First-principles data

V2Te2O7F2 (space group P-1) was studied in HSE06, where its calculated band gap equals 3.6 eV. Ag2RuO4 (space group Pnma) was studied in r²SCAN, where its electrons per atom (filled shells, Ag 4d) equals 9.8, its band centre from the valence band top (filled shells, Ag 4d) equals -2.35 eV, its electrons per atom (filled shells, Ru 4d) equals 5.5, its band centre from the valence band top (filled shells, Ru 4d) equals -5.08 eV, its electrons per atom (filled shells, O 2p) equals 4.8 and its band centre from the valence band top (filled shells, O 2p) equals -3.96 eV. Within r²SCAN, CoSi2 (cobalt disilicide) (space group Cmce, no. 64) is found to have an energy of formation of -0.3 eV per atom. Measurements on CoSi2 (Fm-3m) find a formation enthalpy of -24.6 kcal/mol (298 K). Within r2SCAN+U, Mn2Tb2BaO7 (space group C2/m, no. 12) is found to have a site moments without 4f moments (Mn) of 3.49 μB. Within r²SCAN, HfVB2 (space group Amm2) is found to have a nearest neighbours (B–B) of 1.80 Å, a nearest neighbours (V–B) of 2.27 Å and a nearest neighbours (Hf–B) of 2.43 Å. Within r²SCAN, Ag7Pt5 (space group Pm, no. 6) is found to have an electrons per atom (filled shells, Pt 5d) of 9.1, a band centre from the Fermi level (filled shells, Pt 5d) of -2.70 eV, an electrons per atom (filled shells, Ag 4d) of 9.9 and a band centre from the Fermi level (filled shells, Ag 4d) of -4.52 eV. MoRb2Br2F4 (space group I4/mmm, no. 139) was studied in r2SCAN+U+rVV10, where its mean electron mass equals 49.00 electron masses. Au4TiHf (space group P4/mmm, no. 123) was studied in r²SCAN, where its unscreened plasma energy of free electrons equals 2.78 eV, its least unscreened plasma energy over polarisations equals 1.42 eV, its lowest plasmon equals 10.85 eV, its sunlight absorbed by an opaque piece equals 50 %, its daylight through a 10 nm film equals 22 % and its width of hyperbolic range equals 0.00 eV. HgScC2O6 (space group P-1, no. 2) was studied in r²SCAN, where its elastic constant (C24) equals -7.9 GPa, its elastic constant (C25) equals 0.9 GPa, its elastic constant (C26) equals 31.5 GPa, its elastic constant (C34) equals -2.7 GPa, its elastic constant (C35) equals -5.1 GPa and its elastic constant (C36) equals 3.5 GPa. Ti4HfSe10 (space group P-3m1, no. 164) was studied in HSE06, where its calculated least direct gap equals 0.63 eV and its calculated band gap with spin-orbit coupling equals 0.00 eV. Within r²SCAN, Ni7Sb3 (space group C2/m, no. 12) is found to have a resistivity times mean free path along worst axis of 21.1 ×10⁻¹⁶ Ω m². K3Pb2NbS6 (space group C2/m) was studied in HSE06, where its calculated band gap equals 1.3 eV.